Calculated properties

According to DSH, BaSr3SbBr5 (space group Imm2) (-1.6% biaxial strain in the (010) plane) has a calculated smallest direct gap of 2.828 eV.
According to LDA, Ba2MgSeO6 (space group Fm-3m) has a calculated smallest direct gap of 0.931 eV.
At the LDA level, Sr2PtSe (space group R-3m, No. 166) shows a calculated smallest direct gap of 1.242 eV.
At the M05 level, Sr2CaSe3 (space group P-3m1, No. 164) shows a calculated smallest direct gap of 4.900 eV.
At the vdW-DF2 level, NaBaLaWO6 (space group F-43m) shows a calculated smallest direct gap of 2.460 eV.
According to HSEsol, Zn4SeS3F4 (space group P1) has a calculated smallest direct gap of 3.180 eV.
According to HSE06, GaAl4P5 (space group I-4, No. 82) (biaxially strained by +0.8% in the (001) plane) has a calculated smallest direct gap of 2.891 eV.
According to DSH, MgGeS2 (space group P63mc, No. 186) has a calculated smallest direct gap of 3.128 eV.
According to revPBE0, ScGaAlN3 (space group Imm2, No. 44) (uniaxially strained by +0.75% along [010]) has a calculated smallest direct gap of 4.145 eV.
Measurements on Zn0.6Mg0.4O (alloy, wurtzite, P63mc) find an optical gap of 4.35 eV (film, 298 K, approximate, excitonic absorption edge, barrier layers, optical transmittance). At the LDA level, Mg2Zn3O5 (space group I-4m2, No. 119) (3 GPa) shows a calculated smallest direct gap of 1.689 eV.
According to r2SCAN0, AcGaF6 (space group R-3m, No. 166) (8 GPa) has a calculated smallest direct gap of 10.43 eV.
According to AM05, Bi2Ti4O11 (space group C2/m, No. 12) (biaxially strained by -2% in the (001) plane) has a calculated smallest direct gap of 2.554 eV.